Computed values

With HSE06 hybrid DFT, we obtain for tetragonal Cu<sub>4</sub>FeS<sub>4</sub> (space group #121) (pressure: 4.5 GPa) a calculated band gap E<sub>g</sub> of 0.00 eV.

Calculations on rhombohedral ordered Hg<sub>0.75</sub>Zn<sub>0.25</sub>Se (space group #160) with DFT (PBEsol) (remark: without LO-TO splitting) yield a maximum zone-center phonon frequency (no LO-TO splitting) of 213 cm⁻¹.